K<sub>3</sub>TeH [Pm-3m], substitutional sulfur on the tellurium site, 1/8 substitution; hybrid DFT (HSE06); calculated widest gap near the Fermi level: 3.904 eV; calculated gap between filled and empty levels: 3.904 eV
Ti<sub>3</sub>AsSe<sub>3</sub> [P6<sub>3</sub>/m], (10-10) surface, t<sub>film</sub> = 8.5 Å; HSEsol; density of states within about 0.2 eV of the Fermi level: 0.208 states/eV per atom